Computed values

a model fitted to full electron-phonon transport (PBEsol, on bands fitted to HSE06's, with spin-orbit coupling) predicts that Ge2K2O3 (space group I213) (carriers: both) has an optimal orientation-averaged n-type S²σ from a model fitted to full e-ph matrix elements of 5.7 μW/(cm K²).
a model fitted to full electron-phonon transport (PBEsol, on bands fitted to HSE06's) gives BiCaO6Sb (space group P312) (carriers: electrons) an optimal orientation-averaged n-type S²σ from a model fitted to full e-ph matrix elements of 2.8 μW/(cm K²).
a model fitted to full electron-phonon transport (PBEsol, on bands fitted to HSE06's) gives HoNaTe2 (space group R-3m) (carriers: electrons) an optimal orientation-averaged n-type S²σ from a model fitted to full e-ph matrix elements of 14 μW/(cm K²).
a model fitted to full electron-phonon transport (PBEsol, on bands fitted to HSE06's) gives A-type neodymium(III) oxide (carriers: electrons) an optimal orientation-averaged n-type S²σ from a model fitted to full e-ph matrix elements of 4.2 μW/(cm K²).
a model fitted to full electron-phonon transport (PBEsol, on bands fitted to HSE06's, with spin-orbit coupling) predicts that As2SeTe2 (space group R-3m) (carriers: electrons) has an optimal orientation-averaged n-type S²σ from a model fitted to full e-ph matrix elements of 13 μW/(cm K²).
a model fitted to full electron-phonon transport (PBEsol, on bands fitted to HSE06's, with spin-orbit coupling) predicts that copper zinc silicon selenide (space group I-42m) (carriers: electrons) has an optimal orientation-averaged n-type S²σ from a model fitted to full e-ph matrix elements of 12 μW/(cm K²).
a model fitted to full electron-phonon transport (PBEsol, on bands fitted to HSE06's) gives Zn2GaAsS2 (space group Cmc21) (carriers: electrons) an optimal orientation-averaged n-type S²σ from a model fitted to full e-ph matrix elements of 6.2 μW/(cm K²).
a model fitted to full electron-phonon transport (PBEsol, on bands fitted to HSE06's) predicts that Ga3InN4 (space group P63mc) has an optimal orientation-averaged n-type S²σ from a model fitted to full e-ph matrix elements of 17 μW/(cm K²).
a model fitted to full electron-phonon transport (PBEsol, on bands fitted to HSE06's) gives TlPrTe2 (space group R-3m) (carriers: electrons) an optimal orientation-averaged n-type S²σ from a model fitted to full e-ph matrix elements of 18 μW/(cm K²).
a model fitted to full electron-phonon transport (PBEsol, on bands fitted to HSE06's, with spin-orbit coupling) gives CuCdZnAlTe4 (space group I-4) an optimal orientation-averaged n-type S²σ from a model fitted to full e-ph matrix elements of 10 μW/(cm K²).
a model fitted to full electron-phonon transport (PBEsol, on bands fitted to HSE06's) gives CaO2Sr (space group P4/mmm) an optimal orientation-averaged n-type S²σ from a model fitted to full e-ph matrix elements of 5.8 μW/(cm K²).
a model fitted to full electron-phonon transport (PBEsol, on bands fitted to HSE06's) gives HoKS2 (space group R-3m) (carriers: electrons) an optimal orientation-averaged n-type S²σ from a model fitted to full e-ph matrix elements of 9.5 μW/(cm K²).
a model fitted to full electron-phonon transport (PBEsol, on bands fitted to HSE06's, with spin-orbit coupling) predicts that CuAlTe2 (space group Pmc21) (carriers: electrons) (remark: not converged) has an optimal orientation-averaged n-type S²σ from a model fitted to full e-ph matrix elements of 25 μW/(cm K²).
a model fitted to full electron-phonon transport (PBEsol, on bands fitted to HSE06's) predicts that stishovite (silicon dioxide) (carriers: electrons) has an optimal orientation-averaged n-type S²σ from a model fitted to full e-ph matrix elements of 13 μW/(cm K²).
a model fitted to full electron-phonon transport (PBEsol, on bands fitted to HSE06's) gives AlCu2GaSe4 (space group I-4) (carriers: electrons) an optimal orientation-averaged n-type S²σ from a model fitted to full e-ph matrix elements of 11 μW/(cm K²).
a model fitted to full electron-phonon transport (PBEsol, on bands fitted to HSE06's) gives GaS (space group R3m) (carriers: electrons) (remark: not converged) an optimal orientation-averaged n-type S²σ from a model fitted to full e-ph matrix elements of 18 μW/(cm K²).